{"compound": "CdHgZnTe₃", "space_group": "Cm, no. 8", "method": "rMS-RPBEl", "remark": "doubtful: it includes the strain energy of another functional's geometry", "E_f [eV/atom]": -0.4}
{"compound": "MnNi₂SnN", "space_group": "P4/mmm, no. 123", "method": "DFT-LDA", "remark": "doubtful: it includes the strain energy of another functional's geometry", "alloy formation enthalpy from the Pm-3m parent compounds Mn₃SnN and Ni₃SnN [meV atom⁻¹]": -110.7}
{"compound": "ordered CdS₀.₂Te₀.₈", "space_group": "Imm2, no. 44", "method": "SCAN+rVV10", "E_f [eV/atom]": -0.5}
{"compound": "BaNi2Cd", "space_group": "R-3m", "system": "on the lattice of BaRh2Cd", "method": "HSE06 hybrid DFT", "remark": "without LO-TO splitting", "ω_max(Γ) [cm^-1]": 161}